DFT results

## KB4C2N3 (#63)
HSE results
calculated energy band gap: 2.68 eV

## Cs3NaAu (#63)
r²SCAN+rVV10 results
calculated energy band gap: 0.00 eV

## Tl2SiO5 (#15)
r²SCAN results
mean atomic volume: 13.6 Å³ per atom

## Ti24O47(O2) (Amm2)
r²SCAN results
magnetization M: 0.00 Bohr magnetons per atom

## TaRhGe (#216)
HSE results
calculated energy band gap: 1.74 eV

## BaLa2O4 (#62)
HSE results
calculated direct band gap: 4.59 eV

## Tc33Ni9Pd22 (P-6m2)
r²SCAN results
density: 11.44 g cm⁻³
energy above the convex hull of competing phases: 37 meV/atom
E_coh: 5.35 eV atom⁻¹
DOS at the Fermi level: 0.79 per eV per atom

## NaCu2Sn (P-3m1)
r²SCAN+rVV10 results
density: 5.60 g cm⁻³
energy above the convex hull of competing phases: 112 meV/atom
E_coh: 3.24 eV atom⁻¹
DOS at the Fermi level: 0.19 per eV per atom

## GeIr2O6 (#136)
r²SCAN results
magnetization M: 0.00 Bohr magnetons per atom

## LiSm2FeO6 (#14)
r²SCAN+U results
density: 6.97 g cm⁻³
energy above the convex hull of competing phases: -8 meV/atom

## HgAlSiAs3 (#21), (0 1 1) slab
r²SCAN+rVV10 results
surface energy per unit area: 0.68 J m-2

## Ni4B3 (C2/c), (11-1) surface
the study of adsorption in HSE06+D4 (starting from r²SCAN's structures) results
adsorption energy of oxygen from HSE06 with the D4 dispersion correction: -0.46 eV
adsorption energy of nitrogen from HSE06 with the D4 dispersion correction: -0.87 eV
HSE06-D4 adsorption energy of N relative to that of O: -0.40 eV

## SrCuSbSeS2 (#31)
r²SCAN+rVV10 results
formation energy: -1.03 eV atom⁻¹

## Pt3Al (Pm-3m), (111) surface
RPBE results
DFT-RPBE adsorption energy Ead of molecularly adsorbed H2O: -0.22 eV

## Li2SiTeS2 (#36)
r²SCAN results
mean atomic volume: 22.8 Å³ per atom

## CuGaCl4 (#112)
TASK results
calculated energy difference ΔEg between the smallest direct and fundamental band gaps in TASK: 0.07 eV